DD-r2SCAN predicts that a boron interstitial (B_{i}) in m-HfO2 (net magnetization 1 μB (q = +2), 0 μB (q = +1), metastable geometry for q = +2) (remark: one charge is never the lowest (negative U)) has a mass-weighted displacement ΔQ between charge states +2 and +1 of 2.74 amu^½ Å and a maximum displacement of any atom between the q = +2 and q = +1 geometries of 0.17 Å.
DFT-HSE06 predicts that a platinum interstitial (Pt_{i}) in β-Si3N4 (spin state with total moment 1 μB for defect charge +1 and 0 μB for defect charge 0) has a mass-weighted displacement ΔQ between charge states +1 and 0 of 10.04 amu^½ Å and a maximum displacement of any atom between the q = +1 and q = 0 geometries of 0.69 Å.
DFT-HSE06 predicts that the vacancy-fluorine pair (Vac_{Ga}–F_{N}) in GaN (spin state with total moment 2 μB for defect charge +1 and 1 μB for defect charge 0) (remark: the spin is unsure) has a mass-weighted displacement ΔQ between charge states +1 and 0 of 1.76 amu^½ Å and a maximum displacement of any atom between the q = +1 and q = 0 geometries of 0.13 Å.
DFT-r2SCAN gives Hf on Si's site next to interstitial H in alpha-quartz SiO2 (P3221) (net spin 1 μB at charge 0 and 0 μB at charge -1, in a metastable form at charge -1) (remark: one charge is never the lowest (negative U)) a mass-weighted displacement ΔQ between charge states 0 and -1 of 6.22 amu^½ Å and a maximum displacement of any atom between the q = 0 and q = -1 geometries of 0.87 Å.
DD-r2SCAN gives the vacancy-fluorine pair (Vac_{Si}–F_{C}) in 4H-SiC (P63mc, no. 186) (hk configuration, Si(h) and C(k) sites, total magnetic moment 1 μ_B for q = +2 and 2 μ_B for q = +1) (remark: may be a broken-symmetry spin state) a mass-weighted displacement ΔQ between charge states +2 and +1 of 0.73 amu^½ Å and a maximum displacement of any atom between the q = +2 and q = +1 geometries of 0.07 Å.
HISS predicts that Pt on Si's site next to Zn on Si's site in diamond cubic Si (Fd-3m) (net spin 0 μB at charge 0 and 1 μB at charge -1) has a mass-weighted displacement ΔQ between charge states 0 and -1 of 3.60 amu^½ Å and a maximum displacement of any atom between the q = 0 and q = -1 geometries of 0.21 Å.